A Si atom (in Cl3Si; bonded to 3 Cl, and to Pt of the surface) of the adsorbed product of the step SiCl4 → SiCl3* + Cl* on pristine platinum (111) substrate (surface concentration Γ = 0.94 nm⁻²) was studied in r2SCAN+rVV10 (remark: the program warned about the relaxation's electronic state; the product may have lower forms), where its shortest bond length Si-Cl equals 2.06 Å, its longest bond length Si-Cl equals 2.07 Å, its bond length Si-Pt (to the surface) equals 2.25 Å and its height above the adsorbate-free surface's top heavy atom equals 2.4 Å.
A Si atom (in Cl5Si2; bonded to 3 Cl and Si) of the adsorbed product of the step O-H* + Si2Cl6 → O-Si(SiCl3)Cl2* + HCl (SiCl3 = trichlorosilyl) on OH-terminated β-Ga$_{2}$O$_{3}$(010) with 5.8 terminal and 5.8 bridging hydroxyls per nm² (surface concentration Γ = 0.73 nm⁻²) was studied in r2SCAN+rVV10 (remark: the product may have lower forms), where its shortest bond length Si-Cl equals 2.03 Å, its longest bond length Si-Cl equals 2.08 Å, its bond length Si-Si equals 2.34 Å and its height above the adsorbate-free surface's top heavy atom equals 2.4 Å.